Task: estimate the ωB97M-V//r2SCAN+rVV10 result for the reaction N-H* + PH2(tBu) → N-PH(tBu)* + H2 (PH2(tBu) = (tert-butyl)phosphine) on amorphous Si$_2$N$_2$O functionalized with NH$_2$ at 1.7/nm², OH at 3.4/nm² and NH at 3.4/nm² (1.18 nm² cell) (remark: r2SCAN+rVV10 missed its lab check on barriers; its edge-sharing tetrahedra may be unusually reactive; one patch of a glass that a learned potential made; the slab has a lower form).
Answer: E$_a$ from the adsorbed state 2.52 eV and transition-state energy relative to the separated reactants 1.94 eV

Q: What does CCSD(T)//PBE0-D3(BJ) give for the gas-phase reaction Al(NEt2)3 + H2O → Al(NEt2)2(OH) + HNEt2 (remark: not checked against measurements; the saddle lies below the separated products; the reactants first form a complex; the barrier from the reactants' complex may be much higher)?
A: The ΔH^‡ at 298 K for one step, referenced to isolated reactants is -56.0 kJ mol⁻¹.

Task: estimate the r2SCAN+rVV10 result for the reaction OH(surface) + 1/2 Cl2(g) → Cl(surface) + 1/2 O2(g) + 1/2 H2(g) on Si0.5Ge0.5(100), with OH on each dimer's Si and H on its Ge, on alternate sides of the row, after replacing 2.4 OH per nm² by Cl (1.23 nm² cell) (remark: this method missed its lab check on metals; one random arrangement of the alloy).
Answer: coverage-averaged reaction energy, 0 → this coverage 1.30 eV

Task: estimate the DFT-r2SCAN result for Ta on Ga's site in wurtzite GaN (P63mc) (in its lowest form at each charge) (remark: not checked against measurements).
Answer: minimum principal component of the elastic dipole tensor, charge state +2, Fermi level at the valence band maximum (positive for expansion) 2.7 eV, intermediate principal value of the force dipole tensor (elastic dipole, positive for dilation of the crystal) in the +2 charge state, E$_F$ at the valence band top 11.7 eV and maximum principal elastic dipole, charge +2, E$_F$ − E$_{VBM}$ = 0 (positive for expansion) 11.7 eV

Task: estimate the ωB97M-V//ωB97X-D3(BJ) result for the gas-phase reaction C$_2$HCl$_3$⁻ → CHClCCl + Cl⁻ (parent molecule: trichloroethylene) (remark: not checked against measurements).
Answer: energy change on dissociation at 0 K 0.70 eV

Task: estimate the DFT-r2SCAN result for interstitial Al in 3C-SiC (F-43m) (remark: a lower state may be missing; the spin is unsure).
Answer: number of unpaired electrons (q = +3) 0.0, number of unpaired electrons (q = +2) 1 and local magnetic moment on the Al atom in charge state +2, within its PAW sphere 0.01 Bohr magnetons

Task: estimate the DFT-HSE06 result for interstitial H in the near-interface region of the Al$_2$O$_3$/Al$_{0.25}$Ga$_{0.75}$N(0001) system (1.4 Å into the amorphous Al2O3 from interface 1, the Ga face, (0001), of Al0.25Ga0.75N against Al2O3, bonded to 1 H at charge +1, bonded to 1 Al + 1 Ga at charge -1) (remark: one site in one model; a metastable level; the defect moves or rebonds away from this site; this method missed its lab check).
Answer: defect transition level above the valence band of Al$_{0.25}$Ga$_{0.75}$N for charge 0 → +1, without lattice relaxation after the transition 1.84 eV, Franck-Condon relaxation energy in charge state +1 after the vertical transition from 0 1.38 eV and ΔQ between the relaxed geometries of charge states +1 and 0 4.1 amu^½ Å

Task: estimate the ωB97M-V//ωB97X-D3(BJ) result for the gas-phase dissociation Al(SiMe3)Cl⁻ → AlCl⁻ + SiMe3 (remark: not checked against measurements).
Answer: energy change on dissociation at 0 K 2.54 eV